Simulation summary

According to r²SCAN+rVV10, RbLiAc2S4 (Cmcm) has a conduction-band density-of-states effective mass of 0.81 m_0, an effective density of states at the conduction band edge at 300 K of 1.8e+19 per cm³, a CB1–CB2 separation of 0.00 eV, an effective mass of holes of 2.3 m_0, a hole DOS effective mass of 4.4 m_0 and an effective DOS Nv (T = 300 K) of 2.3e+20 per cm³.
According to DFT-r2SCAN, Fe3Ni7Pd2 (C2/m) has a N_3d(EF) of Fe in states/(eV·Fe atom) of 0.55, a N_3d(EF) of Ni in states/(eV·Ni atom) of 0.97 and a N_4d(EF) of Pd in states/(eV·Pd atom) of 0.34.